Computed values

[DFT-HSE06] hexagonal W₅VN₆ in P-6m2, No. 187, neutral tungsten monovacancy (site 2 of 3), 48-atom supercell, referenced to the pure elements (remark: doubtful: it includes the strain energy of another functional's geometry): E_f = -3.22 eV
[OFR2] trigonal In₃AgAu₂Ca₃ in P31m, No. 157, neutral gold on the indium site, 27-atom supercell, referenced to the pure elements (remark: doubtful: it includes the strain energy of another functional's geometry): E_f = -0.06 eV
[DFT-r2SCAN] rhombohedral Y₈Ge₃SbTe₄ in R-3m, No. 166, neutral tellurium on the germanium site, 32-atom supercell, referenced to the pure elements: E_f = -0.88 eV
[vdW-DF2] cubic RhKCs₂F₆ in Fm-3m, No. 225, neutral cesium on the potassium site, 40-atom supercell, referenced to the pure elements (remark: doubtful: it includes the strain energy of another functional's geometry): E_f = 1.75 eV
[DFT-HSE06] monoclinic AlAu₃Pd in C2/m, No. 12, neutral nitrogen interstitial, 30-atom supercell, referenced to the pure elements (remark: doubtful: it includes the strain energy of another functional's geometry): E_f = 2.06 eV
[DFT-HSE06] tetragonal Zn₄Au₃RhLa₂ in P-4m2, No. 115, neutral lanthanum on the gold site (4-fold site), 30-atom supercell, referenced to the pure elements (remark: doubtful: it includes the strain energy of another functional's geometry): E_f = 1.44 eV
[TM] InGa3AlSb5 in P1, neutral Sb vacancy (next to 1 Al and 3 Ga), 30-atom cell, from the pure elements (remark: doubtful: it includes the strain energy of another functional's geometry): E_f = 3.01 eV
[SevenNet-l3i5 (machine-learned potential)] SrMg4AgZn2 in R-3m, neutral Mg interstitial, 32-atom cell, from the pure elements (remark: doubtful): E_f = 0.43 eV
[DFT-r2SCAN] orthorhombic In₄AsSb₃ in Pmm2, No. 25, neutral arsenic monovacancy, 32-atom supercell, referenced to the pure elements: E_f = 2.83 eV
[DFT (LDA)] In3GaTeSe3 in Pmn21, neutral Ga-on-Se antisite (site 3 of 3), 32-atom cell, from the pure elements (remark: doubtful: it includes the strain energy of another functional's geometry): E_f = 2.77 eV
[DFT-PBEsol] TaNbN in P-3m1, neutral N vacancy (next to 6 Ta), 24-atom cell, from the pure elements: E_f = 3.16 eV
[r²SCAN+rVV10] tetragonal Al₂MnV in P4/mmm, No. 123, neutral manganese on the vanadium site, 32-atom supercell, referenced to the pure elements (remark: doubtful: it includes the strain energy of another functional's geometry): E_f = 0.12 eV
[r²SCAN+rVV10] rhombohedral V₃N₂ in R-3c, No. 167, neutral vanadium monovacancy, V-rich environment, 40 atoms per supercell: E_f = 2.29 eV
[DFT-r2SCAN] trigonal Al₃Ga₂InP₆ in P3m1, No. 156, neutral gallium on the phosphorus site (next to 4 Ga), 48-atom supercell, referenced to the pure elements (remark: doubtful): E_f = 2.46 eV
[SevenNet-0 (machine-learned potential)] monoclinic In₇Mg₂Ba₃ in C2/m, No. 12, neutral magnesium monovacancy, 36-atom supercell, referenced to the pure elements: E_f = 0.36 eV
[SCAN+rVV10] SnGe6Si in Amm2, neutral Ge-on-Sn antisite, 32-atom cell, from the pure elements (remark: doubtful: it includes the strain energy of another functional's geometry): E_f = -0.30 eV
[MACE-MPA-0 (machine-learned potential)] monoclinic Al₄BaSe₇ in Pc, No. 7, neutral selenium monovacancy (site 4 of 7), 24-atom supercell, referenced to the pure elements: E_f = 2.94 eV
[DFT-PBEsol] rhombohedral In₃TiMg₂S₈ in R-3m, No. 166, neutral titanium on the magnesium site, 28-atom supercell, referenced to the pure elements: E_f = 0.81 eV
[rVV10] trigonal Mo₃TaSe₇Te in P3m1, No. 156, neutral tellurium on the molybdenum site (site 2 of 3), 36-atom supercell, referenced to the pure elements: E_f = 4.28 eV
[r²SCAN+SOC] WMo3Cu2Al10 in Cmmm, neutral Al vacancy (next to 6 Al, 2 Cu, 3 Mo and 1 W), 32-atom cell, from the pure elements (remark: doubtful: it includes the strain energy of another functional's geometry): E_f = 3.28 eV
[DFT-r2SCAN] tetragonal GaRhIrTi in I-4m2, No. 119, neutral rhodium on the titanium site, 32-atom supercell, referenced to the pure elements: E_f = 2.41 eV
[DFT-PBEsol] rhombohedral AcNaTe₂ in R-3m, No. 166, neutral lithium interstitial, 28-atom supercell, referenced to the pure elements (remark: doubtful): E_f = -0.19 eV
[DFT-PBEsol] rhombohedral Ca₃GeN₃ in R-3, No. 148, neutral calcium monovacancy, 28-atom supercell, referenced to the pure elements: E_f = 3.52 eV
[r²SCAN+rVV10] RhTe6Cl3 in R-3c, neutral Te interstitial, 40-atom cell, from the pure elements: E_f = 1.12 eV